With DFT (PBEsol), we obtain for Pb3HfZr2O9 in P3m1 an elastic constant C13 of 86.33 GPa, an elastic constant C33 of 190.3 GPa, an elastic constant C44 of 48.39 GPa, a Poisson's ratio (Hill average) of 0.311, a longitudinal speed of sound in a polycrystal of 4.962 km/s and a transverse speed of sound in a polycrystal of 2.597 km/s. Calculations on TiZrC2 in P4/mmm with revPBE yield an elastic constant C13 of 104.0 GPa, an elastic constant C33 of 462.8 GPa, an elastic constant C44 of 157.6 GPa, a Poisson's ratio (Hill average) of 0.204, a longitudinal speed of sound in a polycrystal of 8.796 km/s and a transverse speed of sound in a polycrystal of 5.361 km/s. Calculations on BGaP2 in P3m1, no. 156 with DFT (PBE) yield an elastic constant C13 of 35.20 GPa, an elastic constant C33 of 291.5 GPa, an elastic constant C44 of 65.51 GPa, a Poisson's ratio (Hill average) of 0.195, a Vickers hardness (empirical estimate) of 11.89 GPa and a longitudinal speed of sound in a polycrystal of 7.506 km/s. Calculations on wurtzite CdTe in P6_3mc, no. 186 with DFT (PBEsol) yield an elastic constant C13 of 28.18 GPa, an elastic constant C33 of 72.26 GPa, an elastic constant C44 of 11.82 GPa, a Poisson's ratio (Hill average) of 0.349, a longitudinal speed of sound in a polycrystal of 3.214 km/s and a transverse speed of sound in a polycrystal of 1.548 km/s. In experiments on CdTe (F-43m), the Poisson's ratio is 0.4 and the longitudinal speed of sound is 3.08 km/s. In experiments on CdTe (zincblende, F-43m), the transverse speed of sound is 1.7 km/s (300 K). With DFT (PBEsol), we obtain for Al3As2Sb in P3m1 an elastic constant C13 of 32.82 GPa, an elastic constant C33 of 134.1 GPa, an elastic constant C44 of 26.87 GPa, a Poisson's ratio (Hill average) of 0.277, a Vickers hardness (empirical estimate) of 5.076 GPa and a longitudinal speed of sound in a polycrystal of 5.284 km/s. With DFT (PBE), we obtain for HfZrGe2O8 in I-4m2 an elastic constant C13 of 133.0 GPa, an elastic constant C33 of 416.5 GPa, an elastic constant C44 of 85.64 GPa, a Poisson's ratio (Hill average) of 0.309, a longitudinal speed of sound in a polycrystal of 6.998 km/s and a transverse speed of sound in a polycrystal of 3.676 km/s. Calculations on AlAsGaSb in R3m, no. 160 with DFT (PBEsol) yield an elastic constant C13 of 30.85 GPa, an elastic constant C33 of 121.0 GPa and an elastic constant C44 of 30.17 GPa. With DFT (PBEsol), we obtain for BrI2Rb3 in P4/mmm, no. 123 an elastic constant C13 of 5.87 GPa, an elastic constant C33 of 31.95 GPa and an elastic constant C44 of 5.18 GPa. With PBE+D3(BJ), we obtain for Sc2Se3 in R-3m an elastic constant C13 of 15.59 GPa, an elastic constant C33 of 54.35 GPa, an elastic constant C44 of 13.61 GPa and a Poisson's ratio (Hill average) of 0.249. With DFT (PBE), we obtain for Al2NP in P-4m2, no. 115 (in the Ga2NP lattice) an elastic constant C13 of 68.93 GPa, an elastic constant C33 of 126.7 GPa, an elastic constant C44 of 76.74 GPa, a Poisson's ratio (Hill average) of 0.229, a longitudinal speed of sound in a polycrystal of 8.348 km/s and a transverse speed of sound in a polycrystal of 4.949 km/s. Calculations on Al2HfMgO6 in P4/mmm, no. 123 with DFT (PBE) yield an elastic constant C13 of 114.7 GPa, an elastic constant C33 of 349.9 GPa, an elastic constant C44 of 96.10 GPa, a Poisson's ratio (Hill average) of 0.259, a longitudinal speed of sound in a polycrystal of 7.644 km/s and a transverse speed of sound in a polycrystal of 4.357 km/s. With DFT (PBE), we obtain for Al5As2P3 in R3m, no. 160 an elastic constant C13 of 38.20 GPa, an elastic constant C33 of 151.9 GPa, an elastic constant C44 of 38.84 GPa, a Poisson's ratio (Hill average) of 0.258, a Vickers hardness (empirical estimate) of 6.646 GPa and a longitudinal speed of sound in a polycrystal of 6.859 km/s. With DFT (PBE), we obtain for CdMg3Te6Zn2 in P3m1, no. 156 an elastic constant C13 of 23.38 GPa, an elastic constant C33 of 66.11 GPa, an elastic constant C44 of 12.25 GPa, a Poisson's ratio (Hill average) of 0.324, a longitudinal speed of sound in a polycrystal of 3.522 km/s and a transverse speed of sound in a polycrystal of 1.798 km/s. Calculations on AlGaIn2O6 in P-6m2, no. 187 with DFT (PBEsol) yield an elastic constant C13 of 136.0 GPa, an elastic constant C33 of 298.2 GPa, an elastic constant C44 of 101.9 GPa, a Poisson's ratio (Hill average) of 0.310, a longitudinal speed of sound in a polycrystal of 6.971 km/s and a transverse speed of sound in a polycrystal of 3.656 km/s. With DFT (PBEsol), we obtain for Nb3W in P4/mmm, no. 123 (in the WMo3 lattice) an elastic constant C13 of 239.6 GPa, an elastic constant C33 of 435.0 GPa, an elastic constant C44 of 48.29 GPa, a Poisson's ratio (Hill average) of 0.401, a longitudinal speed of sound in a polycrystal of 5.588 km/s and a transverse speed of sound in a polycrystal of 2.273 km/s. Calculations on HfSi2W in P-6m2, no. 187 with DFT (PBE) yield an elastic constant C13 of 156.7 GPa, an elastic constant C33 of 286.0 GPa, an elastic constant C44 of 130.9 GPa, a Poisson's ratio (Hill average) of 0.293, a longitudinal speed of sound in a polycrystal of 4.940 km/s and a transverse speed of sound in a polycrystal of 2.673 km/s. Calculations on In2SSe in P-6m2, no. 187 with PBE+D3(BJ) yield an elastic constant C13 of 13.57 GPa, an elastic constant C33 of 39.82 GPa and an elastic constant C44 of 9.46 GPa. With DFT (LDA), we obtain for WTiSi2 in P-6m2 an elastic constant C13 of 158.6 GPa, an elastic constant C33 of 361.9 GPa, an elastic constant C44 of 148.8 GPa, a Poisson's ratio (Hill average) of 0.295, a longitudinal speed of sound in a polycrystal of 6.082 km/s and a transverse speed of sound in a polycrystal of 3.279 km/s. Calculations on Al2MoO6 in P-31m, no. 162 with DFT (PBEsol) yield an elastic constant C13 of 162.4 GPa, an elastic constant C33 of 412.8 GPa, an elastic constant C44 of 211.0 GPa, a Poisson's ratio (Hill average) of 0.226, a longitudinal speed of sound in a polycrystal of 9.841 km/s and a transverse speed of sound in a polycrystal of 5.853 km/s. With PBE+D3, we obtain for Al2SSe in R3m, no. 160 an elastic constant C13 of 10.22 GPa, an elastic constant C33 of 37.31 GPa and an elastic constant C44 of 8.65 GPa. Calculations on 1T-SSeSn with optB88-vdW yield an elastic constant C13 of 17.72 GPa, an elastic constant C33 of 30.36 GPa, an elastic constant C44 of 10.15 GPa and a Poisson's ratio (Hill average) of 0.264. With DFT (PBEsol), we obtain for AgKTe in P4/nmm, no. 129 an elastic constant C13 of 18.64 GPa, an elastic constant C33 of 38.47 GPa and an elastic constant C44 of 9.01 GPa. With DFT (PBE), we obtain for HfZrN2 in P4/mmm an elastic constant C13 of 108.8 GPa, an elastic constant C33 of 540.0 GPa, an elastic constant C44 of 117.0 GPa, a Poisson's ratio (Hill average) of 0.250, a longitudinal speed of sound in a polycrystal of 6.605 km/s and a transverse speed of sound in a polycrystal of 3.811 km/s. Calculations on GaBN2 in R3m with DFT (PBEsol) yield an elastic constant C13 of 113.1 GPa, an elastic constant C33 of 660.7 GPa, an elastic constant C44 of 132.2 GPa, a Poisson's ratio (Hill average) of 0.269, a Vickers hardness (empirical estimate) of 20.29 GPa and a longitudinal speed of sound in a polycrystal of 8.983 km/s. Calculations on NNb2Si in P4/mmm, no. 123 with DFT (PBE) yield an elastic constant C13 of 88.07 GPa, an elastic constant C33 of 384.0 GPa, an elastic constant C44 of 65.00 GPa, a Poisson's ratio (Hill average) of 0.289, a longitudinal speed of sound in a polycrystal of 6.872 km/s and a transverse speed of sound in a polycrystal of 3.741 km/s. Calculations on BaOSSr in R3m, no. 160 with DFT (PBE) yield an elastic constant C13 of 34.22 GPa, an elastic constant C33 of 98.91 GPa, an elastic constant C44 of 32.47 GPa, a Poisson's ratio (Hill average) of 0.321, a longitudinal speed of sound in a polycrystal of 4.278 km/s and a transverse speed of sound in a polycrystal of 2.196 km/s. Calculations on Al2SeTe in R3m, no. 160 with PBE+D3(BJ) yield an elastic constant C13 of 10.66 GPa, an elastic constant C33 of 33.30 GPa, an elastic constant C44 of 8.99 GPa and a Poisson's ratio (Hill average) of 0.249. Calculations on PtS8Sn3 in P-3m1, no. 164 (in the Sn3PtSe8 lattice) with rVV10 yield an elastic constant C13 of -0.39 GPa, an elastic constant C33 of 1.74 GPa, an elastic constant C44 of 6.38 GPa and a Poisson's ratio (Hill average) of 0.111. Calculations on InN2Sc in P-4m2, no. 115 with DFT (PBEsol) yield an elastic constant C13 of 122.9 GPa, an elastic constant C33 of 166.1 GPa and an elastic constant C44 of 60.87 GPa. With DFT (PBE), we obtain for C2HfTa in P4/mmm, no. 123 an elastic constant C13 of 112.9 GPa, an elastic constant C33 of 638.6 GPa, an elastic constant C44 of 186.8 GPa, a Poisson's ratio (Hill average) of 0.202, a longitudinal speed of sound in a polycrystal of 6.465 km/s and a transverse speed of sound in a polycrystal of 3.952 km/s. With DFT (PBEsol), we obtain for AsIn2N in P-4m2, no. 115 an elastic constant C13 of 69.68 GPa, an elastic constant C33 of 104.5 GPa, an elastic constant C44 of 33.88 GPa, a Poisson's ratio (Hill average) of 0.357, a Vickers hardness (empirical estimate) of 3.947 GPa and a longitudinal speed of sound in a polycrystal of 4.339 km/s. With r2SCAN+D3(BJ), we obtain for In2SeTe in P6_3mc, no. 186 an elastic constant C13 of 10.15 GPa, an elastic constant C33 of 30.36 GPa, an elastic constant C44 of 7.91 GPa and a Poisson's ratio (Hill average) of 0.264.